Computed values

[HSE] wurtzite GaN in P63mc, F on N's site next to a vacancy of Ga, charge 0, spin 1/2, about C1 symmetry, nucleus: Ga with 4 N at 1.92 to 1.95 Å, 1.92 Å from the atom with the most spin (remark: the isotropic part lacks core polarization): smallest-magnitude principal value of the ⁶⁹Ga hyperfine tensor = -104 MHz, intermediate-magnitude principal value of the ⁶⁹Ga hyperfine tensor = -107 MHz, largest-magnitude principal value of the ⁶⁹Ga hyperfine tensor = -108 MHz
[HSE] GaAs, H_{i} center, charge 0, spin 1/2, about C3v symmetry, nucleus: Ga with 4 As at 2.43 to 2.46 Å, 6.8 Å from the atom with the most spin, mean of 3 alike (remark: this charge is never the stable one; the isotropic part lacks core polarization): smallest-magnitude principal value of the ⁶⁹Ga hyperfine tensor = 60.2 MHz, intermediate-magnitude principal value of the ⁶⁹Ga hyperfine tensor = 61.6 MHz, largest-magnitude principal value of the ⁶⁹Ga hyperfine tensor = 66.7 MHz
[HSE] β-Ga2O3 in C2/m, Co_{Ga} center, charge +1, spin 1/2, on the Ga site with 6 O at a mean 2.00 Å, about Cs symmetry, nucleus: Ga with 6 O at 1.92 to 2.13 Å, 3.09 Å from the atom with the most spin, mean of 2 alike (remark: the isotropic part lacks core polarization): smallest-magnitude principal value of the ⁶⁹Ga hyperfine tensor = 8.49 MHz, intermediate-magnitude principal value of the ⁶⁹Ga hyperfine tensor = 8.80 MHz, largest-magnitude principal value of the ⁶⁹Ga hyperfine tensor = 11.8 MHz
[HSE] InGaZnO4 in P2/m, W on In's site next to a vacancy of Zn, Ga and Zn ordered in rows, charge +2, spin 1/2, on the In site with 6 O at a mean 2.19 Å, about C1 symmetry, nucleus: Ga with 4 O at 1.85 to 1.88 Å, 2.54 Å from the atom with the most spin (remark: not fully relaxed; the isotropic part lacks core polarization): smallest-magnitude principal value of the ⁶⁹Ga hyperfine tensor = -47.7 MHz, intermediate-magnitude principal value of the ⁶⁹Ga hyperfine tensor = -49.2 MHz, largest-magnitude principal value of the ⁶⁹Ga hyperfine tensor = -50.7 MHz